Simulation summary

* α-cristobalite SiO2(101) slab bearing 4.9 single silanols (≡Si-OH) per square nanometer of surface, band of the bend of CH bonded to two C and Hf (mixed with the C-C stretch of CH bonded to two C and Hf; the highest in wavenumber of 5 such; 4 modes per cell) at the reacting site after the step O-Hf(C5H5)2Cl* + H2O → O-Hf(C5H5)2(OH)* + HCl (earlier: HfCp2Cl2 binds at O-H and loses Cl as HCl), lateral cell size 1.6 nm²: DFT-PBEsol (remark: not checked against measurements; another conformer than in r2SCAN+rVV10; the product may have lower forms; rough, from few k-points) IR intensity per cell summed over both in-plane directions 13 km/mol
* clean Si(001)-2×1, band of the rock of PH2 bonded to Si (one mode per cell) at the reacting site after the step PH3(g) → PH2* + H* (at the two atoms of one dimer (bare Si and bare C)), 2.4 nm² cell: rev-vdW-DF2 (remark: not checked against measurements; the product may have lower forms) infrared intensity per cell for polarization perpendicular to the surface 0.2 km/mol
* a-Si3N4 with 4.3 NH2 sites/nm² and 4.3 NH sites/nm², band of the Si-N stretch of NH2 bonded to Si (mixed with the motion of the slab's own bonds; the higher in wavenumber of 2 such; one mode per cell) at the reacting site after the step N-H* + HfCl4 → N-HfCl3* + HCl, lateral cell size 1.2 nm²: DFT-PBEsol (remark: not checked against measurements; one small patch, and a learned potential made the glass; the product may have lower forms) infrared intensity per cell for polarization perpendicular to the surface 6.6 km/mol